Simulation summary

compound  system  theory  remark  result
the aqueous cleavage of the Si-O bond of Si(OH)2-O in the ring Si(OH)2O(SiH2O) (a cluster model of strained SiO2) by H3PO4  3 further explicit waters, etchant at 1 mol/L, an alternative to the lowest path found, associative path  LC-ωPBE-D3(BJ)/SMD//B3LYP-D4  this method missed its lab check  Gibbs energy barrier at 25 °C (largest rise from the reactants or any minimum reached first) 42.4 kJ/mol
Si(OH)F2–CH3 + HF (aqueous Si–C cleavage, low-k organosilicate cluster model)  with 3 extra explicit water molecules and 1 M etchant, via an associative route other than the lowest route identified  LC-ωPBE-D3(BJ)/SMD//B3LYP-D4  this method missed its lab check  Gibbs energy barrier at 25 °C (largest rise from the reactants or any minimum reached first) 147.8 kJ/mol
H3O⁺-promoted acid hydrolysis of the Si-Br bond of the halogen-etched Si model cluster SiH(SiH3)2-Br in water  plus 3 explicit H2O, etchant conc. 1 M, proceeding associatively  LC-ωPBE-D3(BJ)/SMD//B3LYP-D4  this method missed its lab check; probably too high, as the hydronium must stay beside the bond  Gibbs energy barrier at 25 °C (largest rise from the reactants or any minimum reached first) 59.2 kJ/mol; log10 of the Eyring rate per bond in s⁻¹ (25 °C, 1 mol/L of etchant) 2.4
aqueous cleavage of the Ge-Ge bond of GeH2(GeH3)-GeH3 (a cluster model of germanium) by two HF  adduct-free direct pathway, 1 M etchant as a preformed complex, 3 added explicit waters  r2SCAN-D4/SMD//B3LYP-D4  this method missed its lab check; ωB97M-V's barriers for Ge and SiGe are far above those from measured etch rates  Gibbs energy barrier at 25 °C (largest rise from the reactants or any minimum reached first) 158.9 kJ/mol; log10 of the Eyring rate per bond in s⁻¹ (25 °C, 1 mol/L of preassociated etchant) -15.0
breaking of the silicon-silicon bond in Si(SiH3)F2-SiH3 (a molecular model of silicon) by HCl under aqueous conditions  with 3 extra waters treated explicitly, 1 mol L⁻¹ preassembled etchant, via an associative path other than the lowest path identified  ωB97M-V/SMD//B3LYP-D4  this method missed its lab check; rough, as a constrained structure stands in for a saddle  Gibbs energy barrier at 25 °C (largest rise from the reactants or any minimum reached first) 120.4 kJ/mol
aqueous cleavage of the B-N bond of B(NH2)(OH)-NHB(NH2)2 (a cluster model of boron nitride) by F⁻  plus 3 explicit H2O, etchant conc. 1 M, proceeding associatively  LC-ωPBE-D3(BJ)/SMD//B3LYP-D4  this method missed its lab check  Gibbs energy barrier at 25 °C (largest rise from the reactants or any minimum reached first) 102.8 kJ/mol; log10 of the Eyring rate per bond in s⁻¹ (25 °C, 1 mol/L of etchant) -5.2
aqueous oxidation of the Si-Si bond of Si(OSiH3)(SiH3)(OH)-SiH3 (a cluster model of silicon with oxygen) by peracetic acid  3 additional explicit water molecules, 1 M etchant, single-step oxidation, alternative to the lowest pathway found  LC-ωPBE-D3(BJ)/SMD//B3LYP-D4  this method missed its lab check  Gibbs energy barrier at 25 °C (largest rise from the reactants or any minimum reached first) 102.0 kJ/mol
aqueous cleavage of the Si-O bond of Si(OH)3-OCH3 (a cluster model of deposited SiO2) by HF  with 3 extra explicit water molecules and 1 M etchant, via an associative route other than the lowest route identified  ωB97M-V/SMD//B3LYP-D4  this method missed its lab check  Gibbs energy barrier at 25 °C (largest rise from the reactants or any minimum reached first) 79.0 kJ/mol
the aqueous cleavage of the Sn-O bond of Sn(OH)3-OSn(OH)2CH3 (a cluster model of a tin-oxo resist) by H2O2 (keeping its O-O bond)  3 further explicit waters, etchant at 1 mol/L, a path on which the metal first binds the new group  LC-ωPBE-D3(BJ)/SMD//B3LYP-D4  this method missed its lab check; rough, as its top isn't a saddle; the metal has fewer neighbors than in many solids, so may react far more easily than its film; the metal may hold too few waters; ωB97M-V's barriers on metals are below measured ones; forms with a further bridge, which can be much lower, were left out  Gibbs energy barrier at 25 °C (largest rise from the reactants or any minimum reached first) 51.6 kJ/mol; log10 of the Eyring rate per bond in s⁻¹ (25 °C, 1 mol/L of etchant) 3.7
H3O⁺-assisted hydrolysis of Sn(OH)3–OSn(OH)3 (a cluster mimicking SnO2) at the Sn–O bond in water  microsolvated by 3 additional H2O, c(etchant) = 1 mol/L, bond hydrolysis  ωB97M-V/C-PCM//B3LYP-D4  this method missed its lab check; the metal has fewer neighbors than in many solids, so may react far more easily than its film; the metal may hold too few waters; ωB97M-V's barriers on metals are below measured ones; forms with a further bridge, which can be much lower, were left out  Gibbs energy barrier at 25 °C (largest rise from the reactants or any minimum reached first) 54.6 kJ/mol; log10 of the Eyring rate per bond in s⁻¹ (25 °C, 1 mol/L of etchant) 3.2
aqueous oxidation of the Si-H bond of Si(OH)-H on an edge of a ten-atom cage cut from silicon and capped with H, as on a (100) face (a cluster model of silicon) by HO2⁻  reactants plus 3 explicit H2O, etchant conc. 1 M, multistep oxidative route  ωB97M-V/SMD//B3LYP-D4  this method missed its lab check; probably too high, as this functional overestimates saddles with a long O-O bond  Gibbs energy barrier at 25 °C (largest rise from the reactants or any minimum reached first) 61.2 kJ/mol; log10 of the Eyring rate per bond in s⁻¹ (25 °C, 1 mol/L of etchant) 2.1; log10 of the second-order Eyring rate constant per bond in L mol⁻¹ s⁻¹ (25 °C, dilute limit) 4.2
scission of the B–O bond in the borosilicate glass model cluster B(OH)2-OSi(OH)3 by aqueous H2F3⁻  plus 3 explicit H2O, etchant conc. 1 M, proceeding associatively  ωB97M-V/SMD//B3LYP-D4  this method missed its lab check  Gibbs energy barrier at 25 °C (largest rise from the reactants or any minimum reached first) 34.8 kJ/mol; log10 of the Eyring rate per bond in s⁻¹ (25 °C, 1 mol/L of etchant) 6.7; log10 of the second-order Eyring rate constant per bond in L mol⁻¹ s⁻¹ (25 °C, dilute limit) 6.7